With PBEsol, we obtain for a (010) slab of TiGeSi (about 9 Å thick (on the ordered crystal's own axes), with V for the outermost Ge) an electron work function of 4.32 eV.

With PBEsol, we obtain for the (10$\bar{1}$1) IrCo$_6$ surface in R$\bar{3}$ (8.3 Å film) an electron work function of 4.46 eV.

With PBE+D3(BJ), we obtain for the (100) LaCuAl$_3$ surface in I4mm (8.6 Å film) an electron work function of 3.90 eV.

Calculations on the (110) CoNi$_2$Cu$_2$ surface in I4/mmm (7.0 Å film) with optB88-vdW yield an electron work function of 4.73 eV.